| Formula | Symmetry | System | Theory | Remark | ²⁷Al quadrupolar coupling constant [MHz] | ∫(ρ↑ − ρ↓) dV over the atom's Voronoi cell [electrons] |
|---|---|---|---|---|---|---|
| θ-aluminium oxide | No. 12 | fluorine atom occupying an oxygen lattice site, charge 0, spin 1/2, on the O site with 3 Al at a mean 1.79 Å, about Cs symmetry, nucleus: Al with 1 F at 1.81 Å and 5 O at 1.82 to 2.00 Å, 3.51 Å from the atom with the most spin | r2SCAN on HSE06 geometries | this charge is never the stable one | 4.08 | 0.009 |
| aluminum nitride | - | arsenic atom occupying an aluminum lattice site, charge -3, spin 1/2, about C1 symmetry, nucleus: Al with 4 N at 1.86 to 1.90 Å, 4.8 Å from the atom with the most spin | DD-PBE0 on HSE06 geometries | this charge is never the stable one | -2.82 | 0.008 |